| Crystal | System | Functional | Remark | Initial-state contribution to the Zn 1s binding energy shift from the average over Zn atoms in the defect-free film [eV] | Initial-state contribution to the Zn 1s binding energy shift, referenced to the same atom with no defect present [eV] |
|---|---|---|---|---|---|
| a-InGaZnO4 | Zn atom (bonded to 6 O; to 5 O without the defect; 3.98 Å from the defect) at interstitial H (charge -1; as H on metal; nearest metals Zn at 1.7 Å, Zn at 1.8 Å, In at 2.2 Å, Zn at 2.5 Å and In at 3.2 Å) | r2SCAN | not checked against measurements; a learned potential made the glass; usually not the lowest form at this charge; without the cell's charged background, about 0.2 eV higher per unit of positive charge; with the core hole its sign may differ | -0.18 | -0.27 |